Simulation summary

GGA-PBE run on ruthenium (Ru), (10-10) face, 14.1 Å thick film finished: γ_surf = 3.04 J m-2